First-principles data

According to PBE, Hf4C3N (Pm-3m) (+1.6% biaxial strain in the (001) plane) has a density of 12.55 g/cm³, a mean distance to the nearest neighbour of 2.296 Å, a shortest distance from Hf to its first shell of neighbours of 2.296 Å, a longest distance from Hf to its first shell of neighbours of 2.347 Å and a strain normal to the (001) plane of -0.607 %.

In experiments on WS2 (P63/mmc), the band gap is 1.35 eV (2H, bulk). At the HSE06 level, 2H-WS2 shows a computed band gap of 1.52 eV.

According to PET-MAD-S 1.6+D3(BJ) (machine-learned potential), rhombohedral AlScO3 (R3, #146) (-1.5% biaxial strain in the (0001) plane, other dimensions held) has an energy relative to the unstrained cell of 7.894 meV/atom and a mean in-plane stress, positive in tension of -8.781 GPa.

According to r2SCAN, trigonal ordered In0.75Ga0.25Te0.5S0.5 (P3m1, #156) (+1.5% biaxial strain in the (0001) plane, other dimensions held) has a hole mass (harmonic mean over directions) of 0.328 m_e.